crystal, symmetry, functional, remark, result
Sr2TaZrO6, R-3, r2SCAN, -, ρ 6.674 g/cm^3; ⟨dNN⟩ 2.138 Å; cell length a 5.779 Å; mean bond length between the Sr site and its 6 nearest neighbours 2.736 Å
Rb3SbTe4, I-43m, PBEsol, -, bulk modulus K 16 GPa
Mn2CoPd, P4/mmm, r2SCAN, doubtful, average band velocity magnitude at EF 2.906 10⁵ m/s
Ru6PtPd, Fm-3m, PET-OMat-S (machine-learned potential), -, Voigt–Reuss–Hill shear modulus 166.8 GPa; modulus of elasticity (Hill average) 416.0 GPa; single-crystal elastic constant C11 437.6 GPa; single-crystal elastic constant C12 192.0 GPa; single-crystal elastic constant C44 204.8 GPa; ν_VRH 0.247